PET-OMat-S (machine-learned potential) predicts that neutral Cu<sub>Co</sub> in Nb<sub>2</sub>Co<sub>3</sub>Cu (space group R-3m) (24-atom cell, chemical potentials of the pure elements) has a formation energy of 0.41 eV.

PET-OMat-S+D3(BJ) (machine-learned potential) gives neutral V<sub>Se</sub> (site 1 of 3) in ordered InSe<sub>0.75</sub>S<sub>0.25</sub> (space group Pm) (32-atom cell, chemical potentials of the pure elements) a formation energy of 2.15 eV.

GGA-PBEsol gives neutral V<sub>Cd</sub> (next to 2 S and 2 Se) in ordered Cd<sub>0.6</sub>Zn<sub>0.4</sub>S<sub>0.6</sub>Se<sub>0.4</sub> (space group Imm2) (30-atom cell, chemical potentials of the pure elements) a formation energy of 3.05 eV.

r²SCAN-L gives neutral V<sub>Ru</sub> in SrRuAgP (space group P4/nmm) (32-atom cell, chemical potentials of the pure elements) (remark: doubtful: it includes the strain energy of another functional's geometry) a formation energy of 1.80 eV.

HSE predicts that neutral H<sub>i</sub> in ordered In<sub>0.75</sub>Al<sub>0.25</sub>P (space group R-3m) (32-atom cell, chemical potentials of the pure elements) (remark: doubtful: it includes the strain energy of another functional's geometry) has a formation energy of -0.15 eV.

r²SCAN+rVV10 gives neutral V<sub>Bi</sub> in BaMgBiH (space group P3m1) (32-atom cell, chemical potentials of the pure elements) a formation energy of 3.26 eV.

r²SCAN+D3(BJ) gives a neutral Ag vacancy in BaAgGa6 (space group P4/mmm) (32-atom cell, from the pure elements) (remark: doubtful: it includes the strain energy of another functional's geometry) a formation energy of 0.66 eV.

r²SCAN+D3(BJ) gives neutral Te<sub>S</sub> (site 2 of 2) in ordered MoSSe<sub>0.5</sub>Te<sub>0.5</sub> (space group P3m1) (24-atom cell, chemical potentials of the pure elements) a formation energy of 1.23 eV.

GGA-PBEsol gives neutral Sc<sub>Bi</sub> in Sc<sub>2</sub>Ti<sub>2</sub>BiSb (space group I4mm) (30-atom cell, chemical potentials of the pure elements) a formation energy of 2.91 eV.

r²SCAN+SOC gives a neutral Ga vacancy in V5Ga2Si (space group Fmmm) (32-atom cell, from the pure elements) (remark: doubtful: it includes the strain energy of another functional's geometry) a formation energy of 2.04 eV.

SevenNet-l3i5+D3(BJ) (machine-learned potential) gives neutral Li<sub>i</sub> in CsSrF<sub>3</sub> (space group R-3c) (30-atom cell, chemical potentials of the pure elements) a formation energy of -0.75 eV.

BEEF-vdW predicts that neutral Hf<sub>Fe</sub> in ordered Hf<sub>0.5</sub>Ti<sub>0.5</sub>FeIrGa (space group P-4m2) (32-atom cell, chemical potentials of the pure elements) (remark: doubtful: it includes the strain energy of another functional's geometry) has a formation energy of 2.40 eV.

PET-MAD-S 1.6 (machine-learned potential) gives neutral V<sub>Ga</sub> (next to 2 Ga and 8 Nb) in Nb<sub>10</sub>Ga<sub>3</sub>Sn<sub>3</sub> (space group P1) (32-atom cell, chemical potentials of the pure elements) a formation energy of 3.35 eV.

SevenNet-0 (machine-learned potential) predicts that neutral V<sub>Al</sub> in Ti<sub>5</sub>Al<sub>2</sub>C<sub>2</sub>N (space group R-3m) (40-atom cell, chemical potentials of the pure elements) has a formation energy of 2.22 eV.

HSE predicts that neutral V<sub>Sr</sub> in Sr<sub>2</sub>IrZn<sub>7</sub> (space group P-4m2) (30-atom cell, chemical potentials of the pure elements) (remark: doubtful: it includes the strain energy of another functional's geometry) has a formation energy of 2.88 eV.

GGA-PBEsol gives neutral Al<sub>Ti</sub> in Hf<sub>2</sub>Ti<sub>2</sub>Al<sub>3</sub> (space group Cmmm) (28-atom cell, chemical potentials of the pure elements) a formation energy of 0.66 eV.

r²SCAN+rVV10 gives neutral Vac<sub>F</sub> in VOF (space group P4<sub>1</sub>2<sub>1</sub>2) (24-atom cell, chemical potentials of the pure elements) (remark: doubtful: it includes the strain energy of another functional's geometry) a formation energy of 6.11 eV.

r²SCAN+SOC predicts that a neutral Ca vacancy in Ca2Pd2Cu (space group Immm) (30-atom cell, from the pure elements) (remark: doubtful: it includes the strain energy of another functional's geometry) has a formation energy of 2.52 eV.

HSE predicts that neutral V<sub>P</sub> in SrCaZnPAs (space group Cmc2<sub>1</sub>) (30-atom cell, chemical potentials of the pure elements) (remark: doubtful: it includes the strain energy of another functional's geometry) has a formation energy of 3.69 eV.

r²SCAN+D3(BJ)-ATM+SOC predicts that neutral P<sub>Bi</sub> in Ga<sub>2</sub>PBi (space group I-42d) (32-atom cell, chemical potentials of the pure elements) (remark: doubtful: it includes the strain energy of another functional's geometry) has a formation energy of -0.53 eV.

GAM predicts that a neutral Ba vacancy in BaGa2Se2Te2 (space group Cccm) (42-atom cell, from the pure elements) (remark: doubtful: it includes the strain energy of another functional's geometry) has a formation energy of 5.10 eV.

r²SCAN gives neutral Zn<sub>Te</sub> (site 1 of 3) in MgZn<sub>5</sub>S<sub>3</sub>Te<sub>3</sub> (space group P3m1) (36-atom cell, chemical potentials of the pure elements) a formation energy of 3.61 eV.

PET-MAD-S 1.6 (machine-learned potential) gives a neutral Sr interstitial in SrIr2Zn (space group R-3m) (32-atom cell, from the pure elements) a formation energy of 0.16 eV.

r²SCAN gives neutral V<sub>Ge</sub> (next to 3 Mo, 5 Si and 2 W) in WMo<sub>2</sub>Ge<sub>3</sub>Si<sub>3</sub> (space group Cm) (27-atom cell, chemical potentials of the pure elements) a formation energy of 2.37 eV.